DFT results

r2SCAN+rVV10 gives the reaction O-H* + Ru(tmm)(CO)3 → O-Ru(CO)3(tmm·H)* (Ru(tmm)(CO)3 = tricarbonyl(trimethylenemethane)ruthenium) at a full inhibitor layer of butylphosphonic acid (bound by BuPO3H2 + OH* → PC4H10O3* + H2O; 3.4 per nm²), less one molecule per cell, on amorphous SiO2 with 4.1 OH per nm² (1.45 nm² cell) (remark: one patch of a glass that a learned potential made; the slab has a lower form) a d(H–C) of the reacting pair at the TS of 1.20 Å, a d(Ru–O) of the reacting pair at the TS of 3.19 Å, a d(O–H) of the reacting pair at the TS of 1.53 Å and a d(Ru–C) of the reacting pair at the TS of 2.66 Å.
r2SCAN+rVV10 predicts that the reaction N-H* + Ru(EtCp)2 → N-Ru(EtCp)* + EtCpH (Ru(EtCp)2 = bis(ethylcyclopentadienyl)ruthenium) at a full inhibitor layer of dichlorodimethylsilane (bound by SiMe2Cl2 + H* → SiC2H6Cl* + HCl; 2.6 per nm²) on amorphous Si3N4 with surface densities of 4.3 NH2 and 4.3 NH per nm² (slab cell with a surface area of 1.16 nm²) (remark: an unconfirmed saddle; one patch of a glass that a learned potential made; the slab has a lower form) has a d(H–C) of the reacting pair at the TS of 1.28 Å, a d(Ru–N) of the reacting pair at the TS of 2.32 Å, a d(N–H) of the reacting pair at the TS of 1.55 Å, a reacting Ru-C distance at the transition state, shortest of 5 of 2.27 Å and a longest reacting Ru–C bond distance in the transition-state structure, of 5 of 3.62 Å.
r2SCAN+rVV10 predicts that the reaction O-H* + Mo(PhEt)2 → O-Mo(PhEt)(PhEt·H)* (Mo(PhEt)2 = bis(ethylbenzene)molybdenum) at a full inhibitor layer of acetic acid (bound by AcOH + OH* → C2H3O2* + H2O; 5.4 per nm²), less one molecule per cell, on amorphous Al2O3 with 7.2×10¹⁴ OH/cm² (slab cell with a surface area of 1.11 nm²) (remark: a surface atom is drawn up, over an unknown barrier; an unconfirmed saddle; one patch of a glass that a learned potential made; the reference layer relaxed to a lower form; the slab has a lower form) has a d(H–C) of the reacting pair at the TS of 1.36 Å, a d(Mo–O) of the reacting pair at the TS of 2.07 Å, a d(O–H) of the reacting pair at the TS of 1.28 Å and a d(Mo–C) of the reacting pair at the TS of 3.25 Å.